Computed values

AlInSe2(11-20) [#160], 5.6 Å film by DFT-PBEsol → electron affinity 4.07 eV
Y3Zn2Ga [P4/mmm], neutral Zn vacancy, 24-atom cell, from the pure elements by hybrid DFT (HSE06) (remark: doubtful: it includes the strain energy of another functional's geometry) → formation energy 1.44 eV
Nb2CSb [#166], Ge-on-Sb substitution (Ge_Sb), 1 in 13 by BLYP → density of states within about 0.4 eV of the Fermi level 0.674 states/eV per atom
SnBa4P [#123] by DFT (r2SCAN) → density of states within about 0.2 eV of the Fermi level 0.592 states/eV per atom
NpOSe [P4/nmm], (100) surface, 5.7 Å film by SOGGA → largest spin moment on one atom 3.345 μB
Rh2O3(II)-type ferric oxide(100), 10.3 Å film by hybrid DFT (HSE06) (remark: doubtful: it includes the strain energy of another functional's geometry) → surface energy 1.06 J/m2; vs measured: Fe2O3 (R-3c): mean surface energy 1.357 J/m²
Hg3Se2Te(010) [#9], 6.7 Å film by DFT-PBEsol → surface energy 0.20 J/m2
HfTa2Nb2C5 [C2/m], neutral C interstitial, 30-atom cell, from the pure elements by DFT-PBEsol → formation energy 4.82 eV
Al3Ti9CN2 [#164] by DFT (r2SCAN) → density 4.322 g/cm³, mean distance to the nearest neighbour 2.234 Å, lattice constant a 5.846 Å, lattice constant c 7.163 Å, mean distance from N to its 6 nearest neighbours 2.061 Å, mean distance from C to its 6 nearest neighbours 2.080 Å
ZnCuAuRh [#216], neutral Au on the Cu site (Au_Cu), 32-atom cell by DFT (r2SCAN) → mean outward shift of the defect site's first shell of neighbours 0.084 Å, largest shift of a host atom 0.092 Å
AgK4Cl5(100) [#79], 4.8 Å film by hybrid DFT (HSE06) → ionization energy 5.95 eV
mitrofanovite Pt3Te4 [R-3m], Al substituting for Pt (next to 3 Pt and 3 Te), 1 in 12 by r2SCAN+SOC → density of states within about 0.4 eV of the Fermi level 0.362 states/eV per atom
Ge5Se3S3 [Cm] by mBEEF (remark: doubtful: it includes the strain energy of another functional's geometry) → formation energy -0.08 eV/atom
R-phase bismuth ferrite, Mn-on-Bi substitution (Mn_Bi), 1 in 6 by DFT (r2SCAN) → net spin moment of the cell 4 μB, largest spin moment on one atom 3.898 μB
BaPbF6 [R-3] by DFT-PBEsol (remark: doubtful) → hole mass (harmonic mean over directions) 7.692 m_e
Cu4Pt3(100) [#12], 10.4 Å film by MGGAC → work function 4.83 eV
MoFeIr6 [P4/mmm], neutral Fe vacancy, 32-atom cell by PBEsol+DMFT (remark: not the ground state) → largest lasting moment of a d shell in the paramagnet 2.121 μB, largest instantaneous moment of a d shell 2.565 μB
B11 AgTi, Zr-on-Ti substitution (Zr_Ti), 1 in 16 by r2SCAN+SOC (remark: doubtful: it includes the strain energy of another functional's geometry) → substitution energy 0.15 eV
AlPt4Sc2Si3 [#115], Sb-on-Si substitution (Sb_Si) (8-fold site), 1 in 12 by optB88-vdW → density of states within about 0.4 eV of the Fermi level 0.529 states/eV per atom
V3C2 [#127] by DFT (r2SCAN) → formation energy -0.48 eV/atom
In2AgSbTe2(110) [#36], 13.7 Å film by DFT-PBEsol → surface energy 0.25 J/m2
WAl2O6 [#162] by hybrid DFT (HSE06) → computed widest gap near the Fermi level 3.317 eV, computed gap between filled and empty levels 3.317 eV
ZrHf2Se4Te2 [#8] by PET-OMAD-S (machine-learned potential) (remark: doubtful: it includes the strain energy of another functional's geometry) → formation energy -1.16 eV/atom
SrSbAsO6 [P312] by DFT-PBEsol → elastic constant C33 121.8 GPa, elastic constant C44 42.85 GPa, Poisson's ratio (Hill average) 0.288, longitudinal speed of sound in a polycrystal 5.842 km/s, transverse speed of sound in a polycrystal 3.188 km/s, elastic Debye temperature 444.6 K
As3Se2SCl3 [#146] by PBEsol+D3 → volume 22.2 Å³/atom
Bi2Mg6N(111) [#225], 15.6 Å film by DFT (r2SCAN) → work function 3.41 eV
Ti3S4Te2 [#12] by DFT (LDA) → formation energy -1.21 eV/atom
Sn2Ti3Zr3Si [#189] by DFT-PBEsol → formation energy -0.68 eV/atom
Zn7AlSc2Ca2 [#4], middle pair by r2SCAN+rVV10 (remark: doubtful: the average over energy may be far from the value at the Fermi level itself, and can even change the other way) → density of states within about 0.4 eV of the Fermi level 0.477 states/eV per atom
Zr8Bi [I4/mmm] by hybrid DFT (HSE06) (remark: doubtful: it includes the strain energy of another functional's geometry) → formation energy -0.10 eV/atom
NiCo3(111) [#221], 4.0 Å film by rev-vdW-DF2 (remark: doubtful: it includes the strain energy of another functional's geometry) → surface energy 2.39 J/m2
GaIn4P5(100) [#119], 6.1 Å film by vdW-DF2 → ionization energy 5.49 eV